Calculated properties

With PBEsol, we obtain for Hf2Ti4CN5 (P3m1, trigonal) a bulk elastic modulus of 282 GPa.
Calculations on LuIr2Al3 (P6/mmm, hexagonal) with PBEsol yield a bulk elastic modulus of 158 GPa.
Calculations on Zr3TiP2Se4 (Pm, monoclinic) with rVV10 yield a bulk elastic modulus of 51 GPa.
Calculations on V6Mo3TiCr2 (Immm) with PET-OMat-S (machine-learned potential) yield a bulk elastic modulus of 195 GPa.
With PBEsol, we obtain for Sc5InGaN7 (R3m, rhombohedral) a bulk elastic modulus of 210 GPa.
Calculations on MgHfZn (P4/nmm) with HISS yield a bulk elastic modulus of 70 GPa.
With PET-MAD-S 1.6 (machine-learned potential), we obtain for TiNb2AlC2 (P63/mmc, hexagonal) a bulk elastic modulus of 186 GPa.
Calculations on HfZrAu2 (P4mm) with PBEsol yield a bulk elastic modulus of 151 GPa.
Calculations on Mg3CdZn4S8 (P3m1, trigonal) with PBEsol yield a bulk elastic modulus of 67 GPa.
With PET-OMAD-S (machine-learned potential), we obtain for Hf2CuB2 (Cmmm, orthorhombic) a bulk elastic modulus of 166 GPa.
Calculations on Y2RhAuAl4 (Amm2, orthorhombic) with PBEsol yield a bulk elastic modulus of 101 GPa.
With PET-MAD-S 1.6 (machine-learned potential), we obtain for NbTiSi2 (Amm2) a bulk elastic modulus of 166 GPa.
Calculations on Hg2Cd3S4Se (R3m, rhombohedral) with PBEsol yield a bulk elastic modulus of 59 GPa.
With SevenNet-l3i5 (machine-learned potential), we obtain for TaNbW3 (I4mm, tetragonal) a bulk elastic modulus of 264 GPa.
With r2SCAN, we obtain for TlPbI3 (R-3, rhombohedral) a bulk elastic modulus of 15 GPa.
Calculations on Ir3Ga2Al (P4/mmm, tetragonal) with PBEsol yield a bulk elastic modulus of 245 GPa.
With PET-OMAD-S (machine-learned potential), we obtain for Zr2TaRu6Sn3 (Cmmm, orthorhombic) (remark: doubtful: the cell is unstable against strain in DFT) a bulk elastic modulus of 200 GPa.
With PET-MAD-S 1.6 (machine-learned potential), we obtain for GaIn4P2As3 (I-4m2) a bulk elastic modulus of 61 GPa.
With SevenNet-0+D3(BJ) (machine-learned potential), we obtain for LiH3S2 (C2/m) a bulk elastic modulus of 19 GPa.
With r2SCAN, we obtain for MnHgCl2 (C2/m, monoclinic) a bulk elastic modulus of 13 GPa.
Calculations on Zn2InNO2 (Cmc21, orthorhombic) with PET-OMat-S (machine-learned potential) yield a bulk elastic modulus of 120 GPa.
With rev-vdW-DF2, we obtain for GeSSe (P21/m) a bulk elastic modulus of 37 GPa.
With SevenNet-l3i5 (machine-learned potential), we obtain for Zn2SnSiBiAs3 (P1) a bulk elastic modulus of 48 GPa.
With PET-OMat-S (machine-learned potential), we obtain for MgHg2ZnS4 (R3m, rhombohedral) a bulk elastic modulus of 55 GPa.